Calculated properties

compound & system & functional & remark & result \\
\hline
SiMe2Cl2 adsorbed on Ru(0001), with a full layer of H in fcc hollows & coverage 0.99 per nm², intact & rev-vdW-DF2 & not checked against measurements & adsorbate binding energy E_b (more negative = stronger binding) -0.38 eV \\
HCOOH on clean AlN(10-10) & molecular adsorbate, areal density 1.08 nm⁻² & RPBE-D3//r2SCAN+rVV10 & not checked against measurements; at best metastable, as a reacted form is lower in r2SCAN+rVV10 & adsorbate binding energy E_b (more negative = stronger binding) -2.06 eV \\
iPrOH adsorbed on bare InP(110) & molecular adsorbate, areal density 0.68 nm⁻² & RPBE-D3//r2SCAN+rVV10 & the same calculation in r2SCAN+rVV10 missed its lab check & adsorbate binding energy E_b (more negative = stronger binding) -0.87 eV \\
atomic F adsorbed on hydroxylated α-Al2O3(0001), with 5.1 terminal OH and 5.1 bridging OH per nm² & at an adsorbate coverage of 0.73 per square nanometre & rev-vdW-DF2//r2SCAN+rVV10 & not checked against measurements; the gap nearly closes, so it's sensitive to the cell and method; a bond of the surface opens & adsorbate binding energy E_b (more negative = stronger binding) -3.12 eV; E_ads (vs. ½ F2) -1.94 eV \\
O2 on the fluorinated (001) surface of monoclinic HfO2 carrying 7.6 bridging F atoms per nm² & molecular adsorbate, areal density 0.95 nm⁻² & r2SCAN+rVV10 & not checked against measurements; one of several forms of this termination; the surface is metastable, as it has a lower form & adsorbate binding energy E_b (more negative = stronger binding) -0.29 eV \\
SiCl4/OH:4H-SiC(0001), with each top-layer Si bonded to a single OH & molecular adsorbate, areal density 1.02 nm⁻² & ωB97M-V//r2SCAN+rVV10 & not checked against measurements; an idealized termination & adsorbate binding energy E_b (more negative = stronger binding) -0.42 eV \\
MeOH adsorbed on Si(100)-(2×1), with one Cl on each dimer atom & molecular adsorbate, areal density 0.85 nm⁻² & RPBE-D3//r2SCAN+rVV10 & not checked against measurements & adsorbate binding energy E_b (more negative = stronger binding) -0.19 eV \\
octafluorocyclobutane adsorbed on bare Ge(100), with buckled dimers (p(2×2)) & molecular adsorbate, areal density 0.78 nm⁻² & RPBE-D3//r2SCAN+rVV10 & the same calculation in r2SCAN+rVV10 missed its lab check & adsorbate binding energy E_b (more negative = stronger binding) -0.21 eV \\
SiH2(ads) on bare cubic-phase TaN(100), distorted & molecular adsorbate, areal density 0.65 nm⁻² & rev-vdW-DF2 & the same calculation in r2SCAN+rVV10 missed its lab check; the thin slab distorts; the surface is metastable, as it has a lower form; a bond of the surface opens & adsorbate binding energy E_b (more negative = stronger binding) -3.76 eV \\
H2S adsorbed on bare Pd(111) & coverage 0.95 per nm², intact & r2SCAN+rVV10 & this method missed its lab check & adsorbate binding energy E_b (more negative = stronger binding) -1.09 eV \\
HF adsorbed on α-quartz SiO2(10-10) with 7.6 vicinal silanols per nm² & coverage 0.76 per nm², intact & rev-vdW-DF2//r2SCAN+rVV10 & the same calculation in r2SCAN+rVV10 missed its lab check & adsorbate binding energy E_b (more negative = stronger binding) -0.62 eV \\
H2S adsorbed on GaN(10-10), with one OH on each top Ga and one H on each top N & coverage 1.01 per nm², intact & ωB97M-V//r2SCAN+rVV10 & not checked against measurements & adsorbate binding energy E_b (more negative = stronger binding) -0.39 eV \\
H2/H/Si0.5Ge0.5(100)-(2×1) with 1 ML H, i.e. one H per surface dimer atom & molecular adsorbate, areal density 0.82 nm⁻² & RPBE-D3//r2SCAN+rVV10 & not checked against measurements; has an imaginary mode, so may not be a minimum; one random arrangement of the alloy & adsorbate binding energy E_b (more negative = stronger binding) -0.07 eV \\
SiO adsorbed on the Rh(111) surface & - & optB88-vdW//rev-vdW-DF2 & the same calculation in rev-vdW-DF2 missed its lab check & adsorption energy ΔE_ads (exothermic negative) -2.81 eV; formation energy referenced to gas-phase H2O, SiH4 and H2 -1.59 eV \\
HF adsorbed on Si/Ti-terminated Ti5Si3(0001) & - & RPBE//rev-vdW-DF2 & the same calculation in rev-vdW-DF2 missed its lab check; the program warned about an electronic state & adsorption energy ΔE_ads (exothermic negative) -0.26 eV \\
CH2CHCHCO adsorbed on the Ir(211) surface & - & optB88-vdW//rev-vdW-DF2 & the same calculation in rev-vdW-DF2 missed its lab check & adsorption energy ΔE_ads (exothermic negative) -3.43 eV; formation energy referenced to gas-phase CH4, H2O and H2 2.87 eV \\